Simulation summary

CsAgYCl6 in No. 5 by r2SCAN+rVV10 => separation of the two highest valence bands in the VBM spin channel 0.25 eV
EuBi2O4I in P4/mmm by r²SCAN => separation of the two highest valence bands in the VBM spin channel 0.04 eV
Nd2CoPtO6 in P21/c by r2SCAN+U => separation of the two highest valence bands in the VBM spin channel 0.00 eV
Tl2TcCl6 in No. 164 by r2SCAN+rVV10 => separation of the two highest valence bands in the VBM spin channel 0.02 eV